First-principles data

FeRh₂Ge, (100)-oriented slab, roughly 8 angstroms thick, using the ordered phase's crystallographic axes, outermost iron atoms replaced by cobalt by DFT-PBEsol => density of states within about 0.2 eV of the Fermi level 0.989 states/eV per atom, spin polarisation near the Fermi level -32.97 %, largest spin moment on one atom 2.996 μB
FeB-type lanthanum monosilicide (001) surface (space group Pnma, No. 62), 9.0-Å-thick slab by DFT-PBEsol => density of states within about 0.2 eV of the Fermi level 0.954 states/eV per atom
Rh₃Cu (112̄0) surface (space group P6̄m2, No. 187), 6.7-Å-thick slab by DFT-r2SCAN => density of states within about 0.2 eV of the Fermi level 1.699 states/eV per atom
V4Cr2Mn3 (space group P-3m1) by DFT-HSE06 => density of states within about 0.2 eV of the Fermi level 0.386 states/eV per atom
Rh4Co (space group I4/m) by EV93 => density of states within about 0.2 eV of the Fermi level 1.410 states/eV per atom, spin polarisation near the Fermi level -5.38 %, largest spin moment on one atom 1.909 μB
SrPd₂Si₂ (100) surface (space group I4/mmm, No. 139), 8.5-Å-thick slab by HSEsol => density of states within about 0.2 eV of the Fermi level 0.470 states/eV per atom
Nb₂VAu₂ (space group I4/mmm, No. 139) by DFT-HSE06 => density of states within about 0.2 eV of the Fermi level 0.566 states/eV per atom
CaMg4Pd2 (space group P42/mnm), (001) surface, 6.6 Å film by DFT-PBEsol (remark: doubtful) => density of states within about 0.2 eV of the Fermi level 0.540 states/eV per atom
Mn2AlO6, (10-10) film, about 8 Å thick (on the ordered crystal's own axes), with Zn for the outermost Mn by DFT-PBEsol => density of states within about 0.2 eV of the Fermi level 0.351 states/eV per atom, largest spin moment on one atom 1.646 μB
Ca₃MnGa₃Ge₂ (101̄0) surface (space group P6̄2m, No. 189), 18.1-Å-thick slab by DFT-r2SCAN => density of states within about 0.2 eV of the Fermi level 0.352 states/eV per atom, spin polarisation near the Fermi level -24.12 %, largest spin moment on one atom 4.029 μB
Mg₄PdAu₂, (0001)-oriented slab, thickness t ≈ 15 Å (ordered-cell indices) by DFT (LDA) => density of states within about 0.2 eV of the Fermi level 0.369 states/eV per atom
Sc4AgZn (space group P4/mmm) by r2SCAN+SOC => density of states within about 0.2 eV of the Fermi level 1.476 states/eV per atom
Y2NiZn (space group P4/mmm), (110) surface, 12.1 Å film by DFT-r2SCAN => density of states within about 0.2 eV of the Fermi level 0.677 states/eV per atom
ordered Zr₀.₂₅Ti₀.₇₅Se₂ (space group R3̄m, No. 166), isolated sheet, 2-layer-thick film by r2SCAN+rVV10 => density of states within about 0.2 eV of the Fermi level 0.138 states/eV per atom
Ti₂Ru₃Al (110) surface (space group P4/mmm, No. 123), 8.6-Å-thick slab by N12 => density of states within about 0.2 eV of the Fermi level 0.731 states/eV per atom
fcc cobalt (111) surface, 6.0-Å-thick slab by DFT-PBEsol => density of states within about 0.2 eV of the Fermi level 1.301 states/eV per atom, spin polarisation near the Fermi level -77.87 %, largest spin moment on one atom 1.674 μB, magnetocrystalline anisotropy (positive for an easy axis) 0.116 meV/atom, magnetocrystalline anisotropy per area of the film (positive for an easy axis) 1.072 mJ/m², orbital moment of the most magnetic element 0.075 μB